DFT results

orthorhombic Sn₃Pd₂Mg₃ (Cmcm); r²SCAN; unscreened plasma energy of free electrons 4.77 eV; least unscreened plasma energy over polarisations 3.60 eV; lowest plasmon 13.43 eV; plasmonic quality −ε1/ε2 at 633 nm 0.27; sunlight absorbed by an opaque piece 36 %; daylight through a 10 nm film 23 %
Sc2PtAs (Amm2); r²SCAN; unscreened plasma energy of free electrons 3.39 eV; least unscreened plasma energy over polarisations 2.40 eV; lowest plasmon 15.22 eV; sunlight absorbed by an opaque piece 52 %; daylight through a 10 nm film 23 %; width of hyperbolic range 0.32 eV
Ni3Sn2Se2 (R-3m); r²SCAN; unscreened plasma energy of free electrons 3.50 eV; least unscreened plasma energy over polarisations 2.71 eV; lowest plasmon 17.49 eV; sunlight absorbed by an opaque piece 47 %; daylight through a 10 nm film 29 %; width of hyperbolic range 0.00 eV
hexagonal CoYP (P6₃/mmc); r²SCAN; unscreened plasma energy of free electrons 3.86 eV; least unscreened plasma energy over polarisations 1.64 eV; lowest plasmon 17.19 eV; plasmonic quality −ε1/ε2 at 633 nm 0.45; sunlight absorbed by an opaque piece 45 %; daylight through a 10 nm film 44 %
monoclinic Al₂InPd₈ (C2/m); r²SCAN; unscreened plasma energy of free electrons 5.46 eV; least unscreened plasma energy over polarisations 5.11 eV; plasmonic quality −ε1/ε2 at 633 nm 0.48; sunlight absorbed by an opaque piece 34 %; daylight through a 10 nm film 29 %; width of hyperbolic range 0.00 eV
monoclinic ZnLa₆Se₅ (C2/m); r2SCAN+rVV10; unscreened plasma energy of free electrons 2.54 eV; least unscreened plasma energy over polarisations 2.39 eV; lowest plasmon 11.49 eV; plasmonic quality −ε1/ε2 at 633 nm 0.34; sunlight absorbed by an opaque piece 53 %; daylight through a 10 nm film 67 %
rhombohedral In₂Ru₃Nb₂ (R3̄m); r²SCAN; unscreened plasma energy of free electrons 3.62 eV; least unscreened plasma energy over polarisations 3.45 eV; lowest plasmon 13.37 eV; sunlight absorbed by an opaque piece 46 %; daylight through a 10 nm film 19 %; width of hyperbolic range 0.00 eV
monoclinic In₅Pt₂La₄ (P2/m); r²SCAN; unscreened plasma energy of free electrons 3.36 eV; least unscreened plasma energy over polarisations 2.84 eV; lowest plasmon 11.91 eV; plasmonic quality −ε1/ε2 at 633 nm 0.37; sunlight absorbed by an opaque piece 39 %; daylight through a 10 nm film 32 %
monoclinic Ag₄Mg₂Sr₃ (C2/m); r²SCAN; unscreened plasma energy of free electrons 4.32 eV; least unscreened plasma energy over polarisations 3.64 eV; lowest plasmon 4.46 eV; width of clear window above plasmon 0.00 eV; plasmonic quality −ε1/ε2 at 633 nm 1.3; sunlight absorbed by an opaque piece 26 %
tetragonal Ga₃InPt₄Sr₂ (P4̄m2); r²SCAN; unscreened plasma energy of free electrons 4.79 eV; least unscreened plasma energy over polarisations 3.48 eV; lowest plasmon 12.41 eV; plasmonic quality −ε1/ε2 at 633 nm 0.69; sunlight absorbed by an opaque piece 33 %; daylight through a 10 nm film 33 %
tetragonal CuPtCaSi₂ (I4̄m2); r²SCAN; unscreened plasma energy of free electrons 5.46 eV; least unscreened plasma energy over polarisations 5.32 eV; lowest plasmon 16.26 eV; plasmonic quality −ε1/ε2 at 633 nm 0.59; sunlight absorbed by an opaque piece 39 %; daylight through a 10 nm film 46 %
tetragonal Sn₄ZnPt₃Y₂ (P4̄m2); r²SCAN; unscreened plasma energy of free electrons 4.50 eV; least unscreened plasma energy over polarisations 3.90 eV; lowest plasmon 14.20 eV; sunlight absorbed by an opaque piece 45 %; daylight through a 10 nm film 26 %; width of hyperbolic range 0.00 eV
tetragonal La₅GeBi₄ (I4/m); r2SCAN+rVV10; unscreened plasma energy of free electrons 2.56 eV; least unscreened plasma energy over polarisations 2.46 eV; lowest plasmon 9.67 eV; sunlight absorbed by an opaque piece 62 %; daylight through a 10 nm film 45 %; width of hyperbolic range 0.00 eV
orthorhombic Ga₃PtSc₂YGe₂ (Amm2); r²SCAN; unscreened plasma energy of free electrons 3.09 eV; least unscreened plasma energy over polarisations 2.91 eV; lowest plasmon 15.29 eV; sunlight absorbed by an opaque piece 47 %; daylight through a 10 nm film 19 %; width of hyperbolic range 0.00 eV
orthorhombic AlZnCu₂Ca (Imm2); r²SCAN; unscreened plasma energy of free electrons 6.62 eV; least unscreened plasma energy over polarisations 5.91 eV; lowest plasmon 12.14 eV; plasmonic quality −ε1/ε2 at 633 nm 1.4; sunlight absorbed by an opaque piece 23 %; daylight through a 10 nm film 35 %
hexagonal Al₆AgTi (P6̄m2); r²SCAN; unscreened plasma energy of free electrons 5.31 eV; least unscreened plasma energy over polarisations 4.22 eV; lowest plasmon 16.04 eV; plasmonic quality −ε1/ε2 at 633 nm 0.13; sunlight absorbed by an opaque piece 32 %; daylight through a 10 nm film 12 %
rhombohedral Bi₂Au₁₅Ca₂ (R3̄m); r²SCAN; unscreened plasma energy of free electrons 4.05 eV; least unscreened plasma energy over polarisations 3.45 eV; plasmonic quality −ε1/ε2 at 633 nm 0.76; sunlight absorbed by an opaque piece 32 %; daylight through a 10 nm film 30 %; width of hyperbolic range 0.00 eV
rhombohedral AlNi₂La (R3̄m); r²SCAN; unscreened plasma energy of free electrons 4.77 eV; least unscreened plasma energy over polarisations 3.70 eV; lowest plasmon 12.84 eV; plasmonic quality −ε1/ε2 at 633 nm 0.32; sunlight absorbed by an opaque piece 39 %; daylight through a 10 nm film 29 %
tetragonal RuKP (P4/nmm); r2SCAN+rVV10; unscreened plasma energy of free electrons 2.61 eV; least unscreened plasma energy over polarisations 1.76 eV; lowest plasmon 4.32 eV; width of clear window above plasmon 0.00 eV; sunlight absorbed by an opaque piece 66 %; daylight through a 10 nm film 43 %
Sc4Rh2PdIn (R-3m); r²SCAN; unscreened plasma energy of free electrons 4.80 eV; least unscreened plasma energy over polarisations 4.44 eV; lowest plasmon 12.60 eV; plasmonic quality −ε1/ε2 at 633 nm 0.15; sunlight absorbed by an opaque piece 42 %; daylight through a 10 nm film 49 %
tetragonal GaAu₃La₂Ge₄ (P4̄m2); r²SCAN; unscreened plasma energy of free electrons 3.24 eV; least unscreened plasma energy over polarisations 2.49 eV; lowest plasmon 13.15 eV; plasmonic quality −ε1/ε2 at 633 nm 0.07; sunlight absorbed by an opaque piece 38 %; daylight through a 10 nm film 20 %
LaRu2Zn2B (P4/mmm); r²SCAN; unscreened plasma energy of free electrons 3.26 eV; lowest plasmon 14.24 eV; sunlight absorbed by an opaque piece 47 %; daylight through a 10 nm film 27 %; width of hyperbolic range 0.00 eV; mean interband ε2 from 800 to 2500 nm 31
rhombohedral GaZn₂RhSc₄ (R3̄m); r²SCAN; unscreened plasma energy of free electrons 3.48 eV; least unscreened plasma energy over polarisations 3.26 eV; lowest plasmon 13.62 eV; sunlight absorbed by an opaque piece 46 %; daylight through a 10 nm film 33 %; width of hyperbolic range 0.00 eV
monoclinic Nb₅ZrC₅ (C2/m); r²SCAN; unscreened plasma energy of free electrons 3.54 eV; least unscreened plasma energy over polarisations 3.01 eV; lowest plasmon 22.41 eV; sunlight absorbed by an opaque piece 46 %; daylight through a 10 nm film 22 %; width of hyperbolic range 0.00 eV
tetragonal NiTi₁₀Sb₅ (I422); r²SCAN; unscreened plasma energy of free electrons 1.99 eV; least unscreened plasma energy over polarisations 1.36 eV; lowest plasmon 17.89 eV; sunlight absorbed by an opaque piece 46 %; daylight through a 10 nm film 32 %; width of hyperbolic range 0.00 eV
Ca2Cu2Zn (C2/c); r²SCAN; unscreened plasma energy of free electrons 4.00 eV; least unscreened plasma energy over polarisations 3.63 eV; lowest plasmon 11.01 eV; plasmonic quality −ε1/ε2 at 633 nm 1.2; sunlight absorbed by an opaque piece 26 %; daylight through a 10 nm film 40 %
AgZn4In (F-43m); r²SCAN; unscreened plasma energy of free electrons 6.96 eV; lowest plasmon 11.22 eV; plasmonic quality −ε1/ε2 at 633 nm 1.5; sunlight absorbed by an opaque piece 15 %; daylight through a 10 nm film 13 %; mean interband ε2 from 800 to 2500 nm 104
Y3NiPd (C2/m); r²SCAN; unscreened plasma energy of free electrons 2.45 eV; least unscreened plasma energy over polarisations 1.98 eV; lowest plasmon 11.84 eV; plasmonic quality −ε1/ε2 at 633 nm 0.20; sunlight absorbed by an opaque piece 40 %; daylight through a 10 nm film 28 %
La4CoIr (Cmmm); r²SCAN; unscreened plasma energy of free electrons 2.79 eV; least unscreened plasma energy over polarisations 2.54 eV; lowest plasmon 11.20 eV; plasmonic quality −ε1/ε2 at 633 nm 0.36; sunlight absorbed by an opaque piece 44 %; daylight through a 10 nm film 30 %
Sr3Cu3Zn8 (Immm); r²SCAN; unscreened plasma energy of free electrons 4.63 eV; least unscreened plasma energy over polarisations 3.79 eV; lowest plasmon 10.68 eV; plasmonic quality −ε1/ε2 at 633 nm 0.57; sunlight absorbed by an opaque piece 32 %; daylight through a 10 nm film 30 %
tetragonal AuRhSc₂ (P4/mmm); r²SCAN; unscreened plasma energy of free electrons 6.06 eV; least unscreened plasma energy over polarisations 5.67 eV; lowest plasmon 11.43 eV; plasmonic quality −ε1/ε2 at 633 nm 0.55; sunlight absorbed by an opaque piece 40 %; daylight through a 10 nm film 54 %
hexagonal Ga₃Pt₂Sc₃ (P6̄2m); r²SCAN; unscreened plasma energy of free electrons 4.33 eV; least unscreened plasma energy over polarisations 2.98 eV; lowest plasmon 13.41 eV; plasmonic quality −ε1/ε2 at 633 nm 0.49; sunlight absorbed by an opaque piece 35 %; daylight through a 10 nm film 26 %